DFT results

We ran DFT-LDA on Mg4ZnIn5 [P4/mmm] (remark: doubtful: it includes the strain energy of another functional's geometry) and found that its ΔEf is -0.06 eV atom⁻¹.
We ran HSE06 hybrid DFT on NiGe4 (001) [P4/nbm] (10.4 Å film) and found that its computed bandgap energy is 0.00 eV.
When Al2BaS4 (100) [P4/nbm] (15.3 Å film) is calculated with SevenNet-l3i5+D3(BJ) (machine-learned potential), the surface energy σ is 0.34 J m-2.
When the (100) surface of Ir3Zn [I4/mmm] (5.7 Å film) is calculated with r²SCAN+D3(BJ), the density of states within about 0.2 eV of the Fermi energy is 1.003 states/eV per atom.
We ran r2SCAN meta-GGA on ZnHgTe2 (110) [I-42d] (8.9 Å film) and found that its surface energy σ is 0.22 J m-2.
When the point defect Cu_Ni (site 3 of 7) in Ni7Pt3 [Pmm2] (1 in 28) is calculated with DFT (PBEsol), the density of states within about 0.4 eV of the Fermi energy is 1.486 states/eV per atom, the spin polarization P close to the Fermi level is -46.93 %, the net spin magnetic moment per cell is 19.94 μB and the highest spin moment of any atom is 0.709 μB.
When the point defect S_P (next to 3 Al and 1 Ga) in Al2GaPSb2 [P3m1] (1 in 6) is calculated with HSE06 hybrid DFT (remark: doubtful), the net spin magnetic moment per cell is 0.500 μB and the highest spin moment of any atom is 0.025 μB.
We ran PET-MAD-S 1.6 (machine-learned potential) on Cd2MgS2Te (11-20) [P3m1] (4.2 Å film) and found that its surface energy σ is 0.31 J m-2.
When CrHf2B6 (10-10) [P6/mmm] (9.2 Å film) is calculated with r2SCAN meta-GGA, the density of states within about 0.2 eV of the Fermi energy is 0.328 states/eV per atom, the spin polarization P close to the Fermi level is -1.52 % and the highest spin moment of any atom is 1.920 μB.
When the neutral point defect v_Bi in BiInTi6 [Amm2] (32-atom cell, from the pure elements) is calculated with r2SCAN meta-GGA, the energy of formation is 3.76 eV.
When the (100) surface of Cd2Zn3S4Se [I-4m2] (3.9 Å film) is calculated with DFT (PBEsol), the EA is 3.60 eV.
When Ru2Cr (001) [C2/m] (12.0 Å film) is calculated with DFT-LDA, the net magnetization is 0.20 μB/atom.